Computed values

Formula  Case  Theory  Remark  Shortest nonbonded distance from H of the adsorbed species to Zr of the substrate surface [Å]  Largest adsorption-induced change in C-H bond length [Å]
fluorinated m-ZrO₂(1̄11) (18.0 F/nm²) with adsorbed CH₄  non-dissociative adsorption, θ = 0.75 nm⁻²  r²SCAN+rVV10  the surface is metastable, as it has a lower form  3.32  0.003